DFT results

With r2SCAN, we obtain for ScGaAl [P-6m2] an ε_2^inter(3 eV) of 19 and an ε_2^inter(5 eV) of 8.6.

With r2SCAN, we obtain for Ag5Al3 [Fmm2] an ε_2^inter(3 eV) of 7.7 and an ε_2^inter(5 eV) of 3.6.

Calculations on FeAu4 [I4/mmm] with r2SCAN yield an ε_2^inter(0.5 eV) of 42, an ε_2^inter(0.75 eV) of 36, an ε_2^inter(1 eV) of 26, an ε_2^inter(1.25 eV) of 21, an ε_2^inter(1.5 eV) of 13 and an ε_2^inter(2 eV) of 9.7.

Calculations on ThRhSn [P-62m] with r2SCAN yield an ε_2^inter(0.5 eV) of 12, an ε_2^inter(0.75 eV) of 14, an ε_2^inter(1 eV) of 22, an ε_2^inter(1.25 eV) of 26, an ε_2^inter(1.5 eV) of 30 and an ε_2^inter(2 eV) of 24.